DFT results

r2SCAN run on Am2 O7 Ta2 [#227] finished: V/N = 13.6 Å3/atom